Computed values

| Crystal | Space group | System | Method | DOS near EF (about ±0.2 eV) [states/eV per atom] | Strain energy per atom [meV atom⁻¹] | Uniaxial stress σ (positive in tension) [GPa] |
|---|---|---|---|---|---|---|
| eta-Hf3N2 | R-3m | -1% uniaxial strain along [0001] | PBE | 0.308 | 1.440 | -3.337 |